Calculated properties

Q: What does SevenNet-l3i5 (machine-learned potential) give for ordered In0.5Ga0.5BN2 (#6)?
A: The energy of formation is -0.24 eV per atom.

Q: What does WC give for TaMoN (P4/nmm) (remark: doubtful: it includes the strain energy of another functional's geometry)?
A: The energy of formation is -0.90 eV per atom.